First-principles data

According to DFT-PBE, Sc₈Zr₃Fe₄ (space group Fm3̄m, cubic) has a magnetic moment of 0.06 μB per atom.
At the HSE06@PBE level, NaMgAs (space group P4/nmm, tetragonal) shows a calculated minimum vertical band gap of 1.745 eV.
According to DFT-PBEsol, Rb₂ZrCl₆ (space group Fm3̄m, cubic) (on the lattice of Cs2ZrCl6) has a relative permittivity ε_r (electronic contribution, averaged over directions) of 2.634, a mean long-wavelength refractive index of 1.623 and a Δn (n_e − n_o) of 0.000.
At the DFT-PBEsol level, SrZrO3 (space group Pm-3m) (on the lattice of SrTiO3) shows an avg. NN distance r_NN of 2.111 angstrom and an average nearest-neighbor distance at the 6-coordinate Zr site of 1.949 angstrom.
At the DFT-PBEsol level, 6H-SiC (started as P63mc) shows a formation energy from the elements of -0.25 eV per atom. Experiment gives it a formation enthalpy of -65.2 kJ/mol (6H, 298 K).
At the WC level, TiRuSi₂ (space group P4/mmm, tetragonal) shows a calculated band-gap energy of 0.00 eV.
According to PBE+D3(BJ), W₂Mo₂SeTe₇ (space group Pm, monoclinic) (-2% biaxial strain in the (001) plane) has a density of states within about 0.4 eV of the Fermi energy of 0.314 states/eV per atom, a strain energy of 8.021 meV per atom and an average in-plane stress (σ_xx + σ_yy)/2 (tensile > 0) of -2.875 GPa.
At the PBE0@PBE level, a sheet of InGaSeTe (+2.4% biaxial strain in its plane) shows a calculated minimum vertical band gap of 1.884 eV.
According to PET-OMat-S (machine-learned potential), InAlPSb (space group Pmm2) (-1.2% uniaxial strain along [001]) has a volume of 27.9 Å³ per atom.
According to PET-OMAD-S+D3(BJ) (machine-learned potential), Ga₆PAs₅ (space group P3m1, trigonal) (-2.4% biaxial strain in the (10-10) plane) has a volume of 20.9 Å³ per atom.
According to DFT-r2SCAN, FeCo (space group Pm3̄m, cubic) (on the lattice of FePd) has a magnetic moment of 2.48 μB per atom. When unstrained FeCo (phase not stated) is measured, the saturation moment per atom is 2.4 μB (293 K).
According to DFT-PBEsol, Ge₂SiN₄ (space group Cc, monoclinic) (+1.2% shear strain between [100] and [010]) (remark: doubtful) has a hole eff. mass (directional harmonic avg.) of 1.380 m_0.
According to DFT-r2SCAN, Sr₂RuTaO₆ (space group P4/mmm, tetragonal) has a volume of 12.8 Å³ per atom.
At the HSE06@PBE level, Ga₃AlAs₄ (space group Pmm2, orthorhombic) (-1% biaxial strain in the (100) plane) shows a calculated band-gap energy of 1.61 eV. Experimentally, Ga0.75Al0.25As (alloy, F-43m) has a band gap of 1.81 eV (film, 300 K, direct, reflectivity).
According to Stillinger-Weber (force field), Cd2HgTe3 (space group I-4m2) (-2.4% biaxial strain in the (001) plane, other dimensions held) has a strain energy of 11.95 meV per atom and an average in-plane stress (σ_xx + σ_yy)/2 (tensile > 0) of -2.461 GPa.
At the rev-vdW-DF2 level, SnSi₂CGe₂ (space group P3m1, trigonal) (remark: doubtful: it includes the strain energy of another functional's geometry) shows a formation energy from the elements of 0.56 eV per atom.
According to DFT-HSE06, Si has a calculated minimum vertical band gap of 3.341 eV. As measured, it has a smallest direct gap of 3.4 eV (diamond, approximate).
According to SevenNet-l3i5 (machine-learned potential), InGaAsSb (space group P3m1) has a volume of 30.2 Å³ per atom.
At the DFT-PBE level, Ni₂InBi (space group P4mm, tetragonal) shows a formation energy from the elements of 0.18 eV per atom.
According to r2SCAN+rVV10, Fe₂AsBr (space group P6̄m2, hexagonal) has a density of states within about 0.2 eV of the Fermi energy of 1.151 states/eV per atom, a mean Fermi speed of 2.003 10⁵ m/s, a spin polarization ratio near the Fermi energy of -49.23 % and a largest local magnetic moment (spin contribution) of 2.687 Bohr magnetons.
At the DFT-PBE level, BaNiSTe (space group Pmm2) (at 2 GPa) (remark: doubtful: the average over energy may be far from the value at the Fermi level itself, and can even change the other way) shows a density of states within about 0.2 eV of the Fermi energy of 0.579 states/eV per atom.
According to DFT-PBE, thiogallate-type CdAl₂S₄ has a formation energy from the elements of -0.97 eV per atom.
At the DFT-PBEsol level, InAlSb₂ (space group P3m1, trigonal) (+0.75% uniaxial strain along [11-20]) shows a calculated minimum vertical band gap of 0.369 eV.
According to DFT-PBE, MgCdZnO₃ (space group Imm2, orthorhombic) has an average electron effective mass of 0.18 m_0.